Calculated properties

compound  method  remark  ETS − EIS, with the adsorbed reactant as initial state [eV]  ETS relative to the gas-phase reactant [eV]
N₂H₄* dissociation to 2 NH₂* on Rh(100)  rev-vdW-DF2  this method missed its lab check  0.42  -1.26